Calculated properties

We ran HSEsol on rock-salt CaO (space group Fm-3m) and found that its net magnetic moment μ is 0.00 Bohr magnetons per atom. When C5N4Ta4Zr5(110) (space group I4/mmm) is calculated with r²SCAN, the surface energy per unit area is 1.50 J/m^2. We ran DD-r2SCANH on B6CLi (space group Amm2) and found that its theoretical energy gap is 2.20 eV. We ran r²SCAN on Al2Mg12Zn7(2-1-11) (space group P-3) and found that its work function φ is 3.98 eV. When CsIn2RbSb2Te2 (space group P2_1/c) is calculated with r2SCAN+rVV10, the theoretical energy gap is 1.15 eV. When Be9C3N2 (space group Pnnm) is calculated with r2SCANh, the E_f is -0.59 eV per atom. When Bi3Ca2Gd3O13Te (space group C2/m) is calculated with HSE, the E_f is -2.31 eV per atom. When Cu2V2O7 (space group Fdd2) is calculated with r²SCAN, the net magnetic moment μ is 0.00 Bohr magnetons per atom. We ran r²SCAN on Si(100) and found that its surface energy per unit area is 1.49 J/m^2. As measured, the (100) surface of Si (Fd-3m) has a surface energy of 1.36 J/m² (diamond, single crystal, (100) face). We ran the study of doping limits (r2SCAN, against HSE06's band edges) on HfO6Pb2 (space group P4_2/mnm) and found that its VBM-referenced Fermi energy at the hole-doping limit is 0.79 eV and its n-type doping limit below the conduction band minimum is -1.18 eV. We ran r²SCAN on AlOSnTaTi5(010) (space group Pmn2_1) and found that its surface energy per unit area is 1.82 J/m^2. We ran r²SCAN on Ca7La5O24Os4 (space group P1) and found that its theoretical energy gap is 0.17 eV.